an antiparallel bilayer of H-WTe2 on H-MoTe2 midway between AbA BaB and AbA CbC stacking, sites lettered from the bottom, anions in capitals, strained to a common lattice by HSE06-D3(BJ) on r²SCAN+rVV10 geometries (remark: not checked against measurements; sensitive to the layer spacing, which this method didn't relax) -> energy measured from that of the AbA BaB registry 71.19 meV per unit cell
gas-phase reaction ZrCp2Cl2 + H2O → ZrCp2Cl(OH) + HCl by CCSD(T)//PBE0-D3(BJ) (remark: not checked against measurements; the saddle lies below the separated products; the barrier from the reactants' complex may be much higher) -> ΔH^‡ at 298 K for one step, referenced to isolated reactants 29.5 kJ mol⁻¹
MoOI3* → MoOI2* + I* on Mo(110) already carrying 14.3 × 10¹⁴ Si adatoms/cm², slab area 1.12 × 10⁻¹⁴ cm² per cell by harmonic transition-state theory on optB88-vdW//rev-vdW-DF2 (remark: the same calculation in rev-vdW-DF2 missed its lab check on clean surfaces' barriers) -> log10(k_f/s⁻¹) at 200 °C 7.1, log10(k_f/s⁻¹) at 300 °C 8.0, log10(k_f/s⁻¹) at 400 °C 8.6
reaction (Cp)* → cyclo[CCHCHCHCH]* + H* on N-terminated ε-TaN(10-11) by optB88-vdW//rev-vdW-DF2 (remark: not checked against measurements) -> reaction energy with each species adsorbed separately -0.82 eV
polar Pca2₁ phase of Hf0.5Zr0.5O2 with 6.25 cat.% Y and compensating vacancies on 1.56% of O sites, (111) film with ε_xx = ε_yy = -1% in the film plane, one Hf15Zr15Y2O63 SQS supercell, all polar units switched together via the tetragonal phase by LDA (remark: not checked against measurements; probably an upper bound) -> ferroelectric switching barrier 43.5 meV per formula unit
clean W(110), reaction [C2H3O2]* + Mo(NMe2)4 → NMe2* + [C2H3O2]Mo(NMe2)3* (Mo(NMe2)4 = tetrakis(dimethylamido)molybdenum) at a full inhibitor layer of acetic acid (bound by AcOH → C2H3O2* + ½ H2; 7.4 per nm²), less one molecule per cell,, 1.48 nm² surface unit cell, gas-phase pressure of 10 Pa by transition-state theory on r²SCAN+rVV10 (remark: not checked against measurements; a structure isn't fully relaxed; from a constrained structure, not a true saddle; the final products' energy is unknown; with estimated vibrations) -> log10 of the net turnover frequency in s⁻¹ at 150 °C, neglecting competing reactions -75.5, log10 of the net turnover frequency in s⁻¹ at 250 °C, neglecting competing reactions -62.3, log10 of the net turnover frequency in s⁻¹ at 350 °C, neglecting competing reactions -53.2
Ir(111) with one atom added on the surface, reaction Ir* + 2 HCl(g) + 2 CO(g) → IrCl2(CO)2(g) + H2(g) at the added Ir atom (originally bonded to 3 Ir), periodic surface cell, 1.59 nm² in area by rev-vdW-DF2//r²SCAN+rVV10 (remark: not checked against measurements; a structure isn't fully relaxed; its electronic state is in doubt) -> overall reaction energy per atom removed -2.37 eV
isolated system of one neutral titanium atom and one neutral yttrium atom, energies in the center-of-mass system, collision at zero impact parameter, lowest state found by scalar-relativistic Hartree-Fock (remark: not checked against measurements) -> minimum internuclear distance at a collision energy of 3 eV 2.065 Å, minimum internuclear distance at a collision energy of 10 eV 1.670 Å, minimum internuclear distance at a collision energy of 30 eV 1.364 Å, minimum internuclear distance at a collision energy of 100 eV 1.063 Å, minimum internuclear distance at a collision energy of 300 eV 0.815 Å, minimum internuclear distance at a collision energy of 1000 eV 0.571 Å
aqueous cleavage of the Si-O bond of Si(CH=CH2)(OH)2-OSiH3 (a cluster model of a low-k film or a silane's monolayer) by water (helped by H3PO4), 1 M etchant, 3 more waters treated explicitly, associative channel by ωB97M-V/C-PCM//B3LYP-D4 (remark: this method missed its lab check) -> free energy of the pre-reaction complex with respect to the isolated reactants at 25 °C 11.1 kJ mol⁻¹, relative Gibbs energy of TS1 (Si-O formation, 25 °C, separated reactants taken as zero) 75.9 kJ mol⁻¹, ΔG(INT1, adduct) at 25 °C relative to separated reactants 69.0 kJ mol⁻¹, Gibbs energy ΔG of the 2nd intermediate (addition complex) relative to the infinitely separated reactants at 25 °C 91.9 kJ mol⁻¹, ΔG(TS3, Si–O cleavage + H transfer) vs. separated reactants at 25 °C 95.8 kJ mol⁻¹, free energy of the product complex with respect to the isolated reactants at 25 °C 54.8 kJ mol⁻¹
MFM capacitor at V = 0 (film: Pca21 Hf0.5Zr0.5O2 (001), both electrodes: W (110)), 8-cation-layer ordered-alloy film, bcc-W electrodes strained to the film lattice, monodomain, sharp interfaces, P relative to cubic fluorite, topmost cation layer fully substituted with La, 1/2 O vacancies at the top interface per cation in that layer, P pointing toward the top electrode by PBEsol on r²SCAN+rVV10 geometries (remark: the same calculation in HSE06 missed its lab check) -> E_C − E_F at the interface that the polarisation points away from 1.25 eV, φ_Bn at the interface where P points from the film into the electrode 1.34 eV, E_F − E_V at the interface that the polarisation points away from 2.77 eV, hole Schottky barrier height with polarization pointing toward the interface 2.69 eV
the gas-phase dissociative ionization e⁻ + SiHMeCl → SiHMe + Cl⁺ + 2 e⁻ by r²SCAN-D4//ωB97X-D3(BJ) (remark: not checked against measurements) -> thermochemical threshold at 0 K 17.12 eV
ordered Sc0.125Al0.875N [Cm], Na_i defect, ordered phase of the alloy by HSE06 (remark: a lower state may be missing; the carriers may be the host's own; this method missed its lab check on levels) -> zero-phonon line energy E_ZPL for capture of a hole by the defect with charge 0 5.00 eV, reorganization energy for hole capture by the q = 0 defect 1.14 eV, mean phonon energy ħω for hole capture at q = 0 69 meV, lower limit of the Huang-Rhys parameter for hole capture at q = 0 16.7, classical activation barrier to radiationless hole capture at a centre of charge 0 3.25 eV, emission peak energy for radiative hole capture in charge state 0 3.86 eV